First-principles data

tetragonal (P42/nmc) Hf0.5Zr0.5O2 with Ti on 12.5% of the cation sites, clamped to the polar phase's (001) plane at +2% biaxial strain, in its own lowest orientation, one quasi-random Hf14Zr14Ti4O64 cell by GGA-PBEsol (remark: not checked against measurements; the tetragonal cell is distorted, and is tetragonal only on average) → smallest pseudocubic lattice constant 5.009 Å, intermediate-length cell edge in the pseudocubic setting 5.092 Å, long-axis lattice parameter of the pseudocubic cell 5.330 Å
polar orthorhombic (Pca21) Hf0.5Zr0.5O2 with Gd on 6.25% of the cation sites and compensating vacancies on 1.56% of the O sites, clamped to the polar phase's (001) plane at +3% biaxial strain, in its own lowest orientation, one quasi-random Hf15Zr15Gd2O63 cell by LDA (remark: not checked against measurements) → smallest pseudocubic lattice constant 4.914 Å, intermediate-length cell edge in the pseudocubic setting 5.166 Å, long-axis lattice parameter of the pseudocubic cell 5.369 Å
nonpolar o-Hf0.5Zr0.5O2 (Pbcn) with a cation-site Ge fraction of 3.12% and uncompensated vacancies on 1.56% of the O sites, relaxed lattice parameters and positions (zero stress), one Zr16Hf15GeO63 SQS, no configurational averaging by r²SCAN (remark: not checked against measurements) → smallest pseudocubic lattice constant 4.952 Å, intermediate-length cell edge in the pseudocubic setting 5.231 Å, long-axis lattice parameter of the pseudocubic cell 5.717 Å
t-ZrO2:Sr (P42/nmc) with 3.12% Sr on the cation sublattice and 1.56% charge-compensating V_O on the O sublattice, polar-phase (111) in-plane lattice, ε∥ = -1%, this phase in its lowest-energy epitaxial orientation, single quasirandom Zr31SrO63 supercell by r²SCAN (remark: not checked against measurements) → smallest pseudocubic lattice constant 5.114 Å, intermediate-length cell edge in the pseudocubic setting 5.114 Å, long-axis lattice parameter of the pseudocubic cell 5.243 Å